First-principles data

EuAgAs [P63/mmc] by GGA-PBEsol -> energy of formation -0.82 eV per atom
Sr<sub>2</sub>CaMgCd<sub>2</sub>Sb<sub>2</sub>As<sub>2</sub> [No. 8] by r²SCAN -> mean electron mass 0.37 electron masses